| compound | space group | case | theory | remark | result |
|---|---|---|---|---|---|
| K2OsBr6 | C2/m | (110) surface, 17.6 Å film | PBEsol | - | DOS within ~0.2 eV of E_F 0.579 states/eV per atom; spin polarization around the Fermi energy -99.00 %; maximum local spin moment 1.270 μ_B |
| TiTe4 | - | (110)-oriented slab, t ≈ 14 Å, outermost Te atoms replaced with S | PBEsol | doubtful | DOS within ~0.2 eV of E_F 0.328 states/eV per atom |
| tetragonal TaW5Mo4 | P4/mmm | - | BEEF-vdW | doubtful | DOS within ~0.2 eV of E_F 0.560 states/eV per atom |
| tetragonal Zr4TiIn3 | I4/mmm | - | HSE06 | - | DOS within ~0.2 eV of E_F 0.740 states/eV per atom |
| alpha-Sr2VO4 | - | (001)-oriented surface, thickness t = 6.3 Å | rev-vdW-DF2 | - | DOS within ~0.2 eV of E_F 0.408 states/eV per atom; spin polarization around the Fermi energy 84.87 % |
| Fe7Si | I4/mmm | (100) surface, 3.9 Å film | HSE06 | - | DOS within ~0.2 eV of E_F 0.399 states/eV per atom; spin polarization around the Fermi energy -34.45 %; maximum local spin moment 3.108 μ_B |
| tetragonal Rh4Zn3Sb | I4/mmm | (100)-oriented surface, thickness t = 6.5 Å | HSE06 | - | DOS within ~0.2 eV of E_F 0.367 states/eV per atom |
| tetragonal WCr | P4/nmm | - | LDA | - | DOS within ~0.2 eV of E_F 0.676 states/eV per atom; mean Fermi speed 3.748 10⁵ m/s |
| tetragonal Rh8Cu | I4/mmm | (100)-oriented surface, thickness t = 8.0 Å | BLYP | - | DOS within ~0.2 eV of E_F 1.739 states/eV per atom |
| trigonal TaAlSi | P3212 | - | WC | - | DOS within ~0.2 eV of E_F 0.428 states/eV per atom |
| monoclinic Sb3Te2Se2 | C2/m | - | optB86b-vdW | - | DOS within ~0.2 eV of E_F 0.396 states/eV per atom |
| hexagonal BaPdP | P-6m2 | (11-20)-oriented surface, thickness t = 4.2 Å | HSE06 | doubtful | DOS within ~0.2 eV of E_F 0.608 states/eV per atom |
| PtNi3 | I4/mmm | (100) surface, 9.0 Å film | PBEsol | - | DOS within ~0.2 eV of E_F 1.626 states/eV per atom; spin polarization around the Fermi energy -68.29 %; maximum local spin moment 0.792 μ_B |
| LaRu2B2 | - | (010)-oriented slab, around 9 Å in thickness | r2SCAN | - | DOS within ~0.2 eV of E_F 0.578 states/eV per atom |
| tetragonal BaMg2AuZn | I4mm | (100)-oriented surface, thickness t = 9.0 Å | r2SCAN | - | DOS within ~0.2 eV of E_F 0.579 states/eV per atom |
| tetragonal MnCo4Ga5 | P4/mmm | (110)-oriented surface, thickness t = 4.0 Å | r2SCAN | - | DOS within ~0.2 eV of E_F 0.402 states/eV per atom; spin polarization around the Fermi energy -20.17 %; maximum local spin moment 4.196 μ_B |